Simulation summary

* ordered GeTe₀.₈₇₅Se₀.₁₂₅ (space group R3m, No. 160): HSE06 with spin-orbit coupling where it matters, at 300 K density-of-states mass of the electrons in HSE06 0.26 mₑ
* low-cristobalite GaPO₄: HSE06 with spin-orbit coupling where it matters, at 300 K density-of-states mass of the electrons in HSE06 0.52 mₑ